MACE-MPA-0 (machine-learned potential) gives Cu4SSeTe2 in No. 156 (+2% biaxial strain in the (10-10) plane) a lowest Γ-point phonon frequency excluding acoustic modes (imaginary reported as negative) of 33.23 cm^-1.
DFT (PBEsol) gives CsRbAg2Se2 in No. 99 (on the lattice of CsRbNa2Se2) a lowest Γ-point phonon frequency excluding acoustic modes (imaginary reported as negative) of 15.76 cm^-1.